At the r2SCANh level, Mo2Si2O7 (space group No. 162) shows a heat of formation of -2.5 eV/atom.
According to GGA-PBEsol, a rhenium triboride(20-21) slab (space group No. 187) has a γ_surf of 3.6 J m-2.
According to r2SCAN+rVV10, Bi4Se5S (space group No. 12) has a K_0 of 34 GPa.
At the Boltzmann equation in r2SCAN level, Zn5Ga12O2N14 (space group Imm2) (temperature: 300) shows a mean phonon Γ/ω (r2SCAN, 300 K) of 0.4 % and a coherence fraction κ_C/(κ_P + κ_C) at 300 K from r2SCAN BTE calculations of 0.80 %.
According to HSE, TlCu3Sc2S5 (space group Cmcm) has a computed bandgap energy of 2.1 eV.
According to r2SCAN+rVV10, Cu2HgSiTe2Se2 (space group C2) has a calculated density of 6.44 g cm⁻³, an E_compound − E_competing phases of 31 meV per atom and a cohesive energy E_c of 3.25 eV/atom.
At the r2SCANh level, CdZnSn2GeTe5 (space group No. 160) shows a computed bandgap energy of 1.2 eV.
According to r2SCAN+rVV10, Ta4SiAs3 (space group No. 25) has a computed bandgap energy of 0.0 eV.